| Formula | System | Functional | Remark | Preferred areal density based on per-molecule energy (3.46 versus 4.33) [molecules/nm²] |
|---|---|---|---|---|
| pristine NiAl(110) | ordered monolayer of the thiol C12H26S (R-SH → RS* + ½ H2, R = dodecyl) | r2SCAN+rVV10 on rev-vdW-DF2 geometries | this kind of calculation missed its lab check | 3.46 |